First-principles data

Calculations on a polar o-phase (Pca21) HfO2 (101) film with 12 layers of metal ions and vacuum on both sides (polar axis ∥ c, H2O adsorbed on both sides (3 per side per 36 Å² cell), the positive side losing 1 H⁺ per cell to the negative side) with r2SCAN+rVV10 (remark: not checked against measurements) yield a longitudinal surface stress along the 5.01 Å edge of the surface cell (negative if compressive) of -0.53 N/m, a surface stress ⊥ 5.01 Å cell edge (+ tensile, − compressive) of 0.36 N/m and an abs. shear surface stress (along the 5.01 Å cell axis) of 0.56 N/m.